Simulation summary

compound, symmetry, system, method, result
TiMo5, "Cmmm, orthorhombic", -, DFT-PBEsol, minimum optical phonon frequency ω_min at the Γ point (imaginary modes negative) 147.6 cm^-1
Rb2AuCuSe2, "C2/m, monoclinic", -, DFT-PBEsol, minimum optical phonon frequency ω_min at the Γ point (imaginary modes negative) 24.46 cm^-1; average electronic part of the relative permittivity 5.128; zero-frequency electronic refractive index (directional average) 2.265
Cu3SbS4, "P-43m, cubic", -, DFT-PBEsol, minimum optical phonon frequency ω_min at the Γ point (imaginary modes negative) 73.61 cm^-1
Sn5GeSi3C, "Cm, monoclinic", biaxially strained by -1.5% in the (001) plane, DFT (r2SCAN), minimum optical phonon frequency ω_min at the Γ point (imaginary modes negative) 53.48 cm^-1
Rb2Ca2AsSb, "P4mm, tetragonal", -, DFT-PBEsol, "minimum optical phonon frequency ω_min at the Γ point (imaginary modes negative) 41.51 cm^-1; average electronic part of the relative permittivity 6.155; mean κ_lat (T = 300 K) 1.086 W m⁻¹ K⁻¹; lattice thermal conductivity perpendicular to the c axis at 300 K 1.325 W m⁻¹ K⁻¹; c-axis lattice thermal conductivity at 300 K 0.609 W m⁻¹ K⁻¹; isotopically pure lattice thermal conductivity κ_pure at 300 K, averaged over x, y and z 1.099 W m⁻¹ K⁻¹"
Mg3ZnSeTe3, Cm, +1.5% biaxial strain in the (100) plane, hybrid DFT (HSE06), minimum optical phonon frequency ω_min at the Γ point (imaginary modes negative) 44.26 cm^-1
Ti2N2O, "I4/mmm, tetragonal", fixed Zr2N2O cell, PET-MAD-S 1.6 (machine-learned potential), minimum optical phonon frequency ω_min at the Γ point (imaginary modes negative) 121.0 cm^-1
Y3PdZn2, "P4/mmm, tetragonal", -, hybrid DFT (HSE06), minimum optical phonon frequency ω_min at the Γ point (imaginary modes negative) 71.30 cm^-1
Cd2HgZnS4, "Amm2, orthorhombic", -, Stillinger-Weber (force field), minimum optical phonon frequency ω_min at the Γ point (imaginary modes negative) 77.13 cm^-1
YAlSn, P-6m2, -, DFT-PBEsol, minimum optical phonon frequency ω_min at the Γ point (imaginary modes negative) -47.73 cm^-1
ZrTiO4, C2, -1.5% biaxial strain in the (001) plane, DFT (r2SCAN), "minimum optical phonon frequency ω_min at the Γ point (imaginary modes negative) 85.66 cm^-1; mean κ_lat (T = 300 K) 4.198 W m⁻¹ K⁻¹; isotopically pure lattice thermal conductivity κ_pure at 300 K, averaged over x, y and z 4.206 W m⁻¹ K⁻¹"
PbSnO3, "R-3, rhombohedral", external pressure of 6 GPa, DFT (r2SCAN), minimum optical phonon frequency ω_min at the Γ point (imaginary modes negative) 98.29 cm^-1; average electronic part of the relative permittivity 4.851; zero-frequency electronic refractive index (directional average) 2.203; signed birefringence (n_ε − n_ω) -0.039